Simulation summary

Formula; Space group; Functional; Density of states at the Fermi energy [per eV per atom]
ScMgZrZn; P4mm; DFT (r2SCAN); 0.51
V5B2S; I4/mcm; DFT (r2SCAN); 0.50
PrMg3; Fm-3m; DFT (r2SCAN); 0.45
MgRh2Sn; P4/mmm; DFT (r2SCAN); 0.26
Sr3Ag2Zn4; C2/m; DFT (r2SCAN); 0.66
MnRuSi2; P4/mmm; DFT (r2SCAN); 0.42
Ni2Rh2Zn; C2/m; DFT (r2SCAN); 0.82
Sc4Bi2SbSe; P2/m; r²SCAN+rVV10; 0.32
Nd2Ni2In; P4/mbm; DFT (r2SCAN); 0.64
Ti8IrAl2; Immm; DFT (r2SCAN); 0.77
SrMgGaAl2; Imm2; DFT (r2SCAN); 0.24
La2NiN3; Immm; DFT (r2SCAN); 0.23